Simulation summary

We ran r2SCAN on an In atom (with a share of the trapped electrons; neighbours O at 2.08, 2.22, 2.26, 2.45 and 2.46 Å; nearest metal Zn at 2.58 Å; 4.91 Å from the defect) at interstitial H (charge -1; as a hydroxyl; nearest metals Zn at 2.4 Å, Ga at 2.4 Å, Zn at 2.4 Å, Zn at 2.7 Å and Ga at 3.1 Å) in amorphous multicomponent oxide with In, Ga and Zn cations in a mole ratio of 2:1:3 (remark: a learned potential made the glass; it may ionize in a larger cell; metals trap two of the electrons, and in HSE06 such forms are almost never as stable as charge +1) and found that its increase in s-electron count within the atomic sphere relative to the same atom without the defect is 0.14.
When an In atom (with a share of the trapped electrons; neighbours O at 2.06, 2.14, 2.26 and 2.35 Å; nearest metal Ga at 2.60 Å; 3.8 Å from the defect) at interstitial H (charge -1; as a hydroxyl; nearest metals Zn at 2.3 Å, Zn at 2.4 Å, Zn at 2.6 Å, Ga at 2.8 Å and Ga at 3.5 Å) in amorphous multicomponent oxide with In, Ga and Zn cations in a mole ratio of 1:2:1 is calculated with r2SCAN (remark: a learned potential made the glass; metals trap two of the electrons, and in HSE06 such forms are almost never as stable as charge +1; includes a lasting rearrangement of the glass), the increase in s-electron count within the atomic sphere relative to the same atom without the defect is 0.14.
When a Zn atom (with a share of the trapped electrons; neighbours O at 1.95, 2.01 and 2.07 Å; nearest metal Ga at 2.41 Å; 1.89 Å from the defect) at an O vacancy holding one H (charge -1; as H on metal; the missing O was bonded to 1 In, 1 Ga and 1 Zn; nearest metals Ga at 1.8 Å, Zn at 1.9 Å, Zn at 2.5 Å, In at 2.7 Å and Ga at 3.6 Å) in amorphous multicomponent oxide with In, Ga and Zn cations in a mole ratio of 2:1:2 is calculated with r2SCAN (remark: a learned potential made the glass; it may ionize in a larger cell; metals trap two of the electrons, and in HSE06 such forms are almost never as stable as charge +1), the increase in s-electron count within the atomic sphere relative to the same atom without the defect is 0.08.
When a Ga atom (with a share of the trapped electrons; neighbours O at 1.96, 2.00, 2.02 and 2.02 Å; nearest metal In at 2.77 Å; 1.91 Å from the defect) at an O vacancy holding one H (charge -1; as H on metal; the missing O was bonded to 1 In and 2 Ga; nearest metals In at 1.7 Å, Ga at 1.9 Å, Ga at 2.4 Å, In at 3.2 Å and Ga at 3.4 Å) in amorphous In-Ga oxide (In:Ga = 2:1) is calculated with r2SCAN (remark: a learned potential made the glass; it may ionize in a larger cell; metals trap two of the electrons, and in HSE06 such forms are almost never as stable as charge +1), the increase in s-electron count within the atomic sphere relative to the same atom without the defect is 0.10.
We ran r2SCAN on an In atom (with a share of the trapped electrons; neighbours O at 2.14, 2.15 and 2.21 Å; nearest metal Zn at 2.75 Å; 3.14 Å from the defect) at interstitial H (charge -1; as a hydroxyl; nearest metals Zn at 2.5 Å, Zn at 2.7 Å, In at 2.8 Å, In at 2.8 Å and In at 3.0 Å) in amorphous indium-zinc oxide (1:1 In:Zn) (remark: a learned potential made the glass; it may ionize in a larger cell; metals trap two of the electrons, and in HSE06 such forms are almost never as stable as charge +1) and found that its increase in s-electron count within the atomic sphere relative to the same atom without the defect is 0.13.
We ran r2SCAN on an In atom (with a share of the trapped electrons; neighbours O at 2.13, 2.19 and 2.28 Å; nearest metal Ga at 3.42 Å; 2.4 Å from the defect) at interstitial H (charge -1; as a hydroxyl; nearest metals In at 2.4 Å, Ga at 2.4 Å, Ga at 2.5 Å, Ga at 2.8 Å and Ga at 3.1 Å) in amorphous indium-gallium oxide (1:1 In:Ga) (remark: a learned potential made the glass; it may ionize in a larger cell; metals trap two of the electrons, and in HSE06 such forms are almost never as stable as charge +1) and found that its increase in s-electron count within the atomic sphere relative to the same atom without the defect is 0.29.
When a Ga atom (with a share of the trapped electrons; neighbours O at 1.84, 1.92 and 1.93 Å; nearest metal In at 2.75 Å; 1.98 Å from the defect) at an O vacancy (charge 0; the missing O was bonded to 1 In, 1 Ga and 1 Zn; nearest metals In at 1.8 Å, Ga at 2.0 Å, Zn at 2.2 Å, In at 3.3 Å and In at 3.5 Å) in amorphous multicomponent oxide with In, Ga and Zn cations in a mole ratio of 2:3:1 is calculated with r2SCAN (remark: a learned potential made the glass; includes a lasting rearrangement of the glass), the increase in s-electron count within the atomic sphere relative to the same atom without the defect is 0.11.
We ran r2SCAN on a Ga atom (with a share of the trapped electrons; neighbours O at 1.87, 1.89 and 1.90 Å; nearest metal Ga at 2.63 Å; 1.45 Å from the defect) at an O vacancy (charge 0; the missing O was bonded to 3 Ga; nearest metals Ga at 1.4 Å, Ga at 1.6 Å, Ga at 2.0 Å, Zn at 3.4 Å and Ga at 3.5 Å) in amorphous gallium-zinc oxide (2:1 Ga:Zn) (remark: a learned potential made the glass) and found that its increase in s-electron count within the atomic sphere relative to the same atom without the defect is 0.07.